Q: What does PBEsol give for the Mg3Ag2Ga9(100) surface (space group C2/m) (12.0 Å film)?
A: The theoretical E_gap is 0.00 eV.

Task: estimate the OFR2 result for a neutral Mg-on-Rh antisite in CaMg4Rh (space group Pmma) (24-atom cell).
Answer: average DOS within approximately ±0.4 eV of the Fermi level 0.552 states/eV per atom

Q: What does LDA give for a sheet of GaSF (space group Pnnm) (4 layers)?
A: The ionization energy is 8.59 eV.

Task: estimate the r2SCAN result for the Nb4N5(100) surface (space group I4/m) (6.8 Å film).
Answer: mean nearest-neighbour distance 2.013 Å, film thickness measured between the outermost atomic centers 6.126 Å and shortest interatomic distance 1.931 Å

Task: estimate the rev-vdW-DF2 result for Br replacing Te (5-fold site) in La4Te7 (space group Cmm2) (1 in 21).
Answer: average DOS within approximately ±0.4 eV of the Fermi level 0.170 states/eV per atom

Q: What does HSE06 give for Ga replacing Ti in Ba2SnTiO6 (space group Fm-3m) (1 in 4)?
A: The theoretical maximum gap around the Fermi energy is 4.087 eV and the theoretical energy gap between occupied and unoccupied states is 0.000 eV.

Q: What does r2SCAN+SOC give for the La2PtPd2(100) surface (space group Immm) (12.4 Å film) (remark: doubtful: it includes the strain energy of another functional's geometry)?
A: The surface energy σ is 1.21 J m⁻².

Task: estimate the r2SCAN result for the Ca2Ag(110) surface (space group Pnma) (3.5 Å film).
Answer: surface energy σ 0.60 J m⁻²